First-principles data

[PBE] Si2GeO6 (space group C222), under an applied pressure of 20 GPa: hole conductivity effective mass (directional harmonic mean) = 1.506 m_e
[PBE] Ta2O5 (space group Pmmn), -3% uniaxial strain along [001]: hole conductivity effective mass (directional harmonic mean) = 1.832 m_e
[LDA] AlGa2ScO6 (space group Cm) (remark: doubtful): hole conductivity effective mass (directional harmonic mean) = 5.042 m_e
[PBEsol] beta-Mg2P2O7, ε_biax = +1.6% in the (001) plane, all other strains zero: hole conductivity effective mass (directional harmonic mean) = 2.250 m_e, average in-plane stress (σ_xx + σ_yy)/2 (tensile > 0) = 3.994 GPa